Computed values

[r2SCAN meta-GGA] Fe3Si in Pm-3m, no. 221: nearest neighbours (Fe–Fe) = 2.54 Å, nearest neighbours (Fe–Si) = 2.54 Å
[r2SCAN meta-GGA] Hf2CuZn6 in P-3m1, no. 164: states at Fermi level with spin-orbit coupling = 0.57 per eV per atom, cohesive energy with spin-orbit coupling = 2.93 eV/atom
[r2SCAN meta-GGA] ZrCoAs2 in P4/nmm, no. 129: plasma frequency = 3.97 eV, rms Fermi velocity = 5.70 ×10⁵ m/s, resistivity times mean free path = 19.5 ×10⁻¹⁶ Ω m², lowest plasma frequency = 2.13 eV, highest plasma frequency = 4.62 eV, resistivity times mean free path along best axis = 14.9 ×10⁻¹⁶ Ω m²
[r2SCAN meta-GGA] Hf2Ni3AgAl2 in P3m1, no. 156: interband ε2 (0.5 eV) = 35, interband ε2 (0.75 eV) = 36, interband ε2 (1 eV) = 33, interband ε2 (1.25 eV) = 21, interband ε2 (1.5 eV) = 15, interband ε2 (2 eV) = 13
[r2SCAN meta-GGA] Sr2Cu15Ga2 in R-3m, no. 166: colour CIELAB (L*) = 85, colour CIELAB (a*) = 1, colour CIELAB (b*) = 5, colour CIELAB (C*) = 5
[r2SCAN+rVV10] C12H16Cd5Cl2N28O2 in P-1, no. 2: mean electron effective mass = 2.70 m_e
[r2SCAN meta-GGA] CoPt4 in I4/m, no. 87: reflectance (450 nm) = 66 %, reflectance (550 nm) = 68 %, reflectance (633 nm) = 69 %, reflectance (650 nm) = 69 %
[r2SCAN+rVV10] Y6Ge2SiSe3 in C2/m, no. 12 (remark: metallic, and in good metals electrons carry most of the heat): bulk over shear modulus = 1.53, longitudinal sound speed = 5.07 km/s, transverse sound speed = 3.00 km/s, mean sound speed = 3.32 km/s, Debye temperature = 339 K, minimum lattice thermal conductivity = 0.73 W/(m K)
[r2SCAN meta-GGA] FeCo3Sb12 in R-3, no. 148: field gradient Vzz (Fe) = 6.59 ×10²¹ V/m², field gradient's asymmetry (Fe) = 0.00, field gradient Vzz (Co) = -1.46 ×10²¹ V/m², field gradient's asymmetry (Co) = 0.42, quadrupole coupling size (Co) = 14.8 MHz, highest NQR line (Co) = 3.12 MHz
[r2SCAN+rVV10] KNp2Se6 in Immm, no. 71: interband ε2 (0.5 eV) = 6.0, interband ε2 (0.75 eV) = 4.8, interband ε2 (1 eV) = 1.9, interband ε2 (1.25 eV) = 2.4, interband ε2 (1.5 eV) = 2.1, interband ε2 (2 eV) = 1.9
[r2SCAN meta-GGA] MgZn3 in P63/mmc: colour CIELAB (L*) = 93, colour CIELAB (a*) = 1, colour CIELAB (b*) = -1, colour CIELAB (C*) = 1
[r2SCAN meta-GGA] α-Ta2C in P-3m1: shear modulus = 149 GPa, Young's modulus = 377 GPa, Poisson ratio = 0.27, density = 15 g/cm³, hydrostatic bulk modulus = 273 GPa, universal anisotropy index = 0.53; vs experiment: density 15 g/cm³
[HSE06 hybrid DFT] K2LiEuI6 in Fm-3m: computed band gap = 0.27 eV
[r2SCAN meta-GGA] BaIr2Ga2 in I4/mmm, no. 139: interband ε2 (0.5 eV) = 19, interband ε2 (0.75 eV) = 26, interband ε2 (1 eV) = 36, interband ε2 (1.25 eV) = 36, interband ε2 (1.5 eV) = 25, interband ε2 (2 eV) = 21
[r2SCAN meta-GGA] SrRuGa2 in R-3m, no. 166: unscreened plasma energy of free electrons = 4.52 eV, least unscreened plasma energy over polarisations = 1.31 eV, lowest plasmon = 4.18 eV, width of clear window above plasmon = 0.00 eV, plasmonic quality −ε1/ε2 at 633 nm = 0.82, sunlight absorbed by an opaque piece = 40 %
[HSE06 hybrid DFT] Tl2SrVCl6 in R-3, no. 148: sizes of the largest moments within atomic spheres (V) = 2.49 μB